First-principles data

We ran r²SCAN+rVV10 on a neutral nickel interstitial in tetragonal barium iridium nickel arsenide BaIrNiAs2 (I-4m2, no. 119) (25-atom supercell, elemental reference states) and found that its E_form is 1.1 eV. When a neutral cobalt-site vacancy (site 2 of 3) in monoclinic iron cobalt boride Fe5Co3B8 (Pm, no. 6) (32-atom supercell, elemental reference states) is calculated with DFT (r2SCAN), the E_form is 1.5 eV.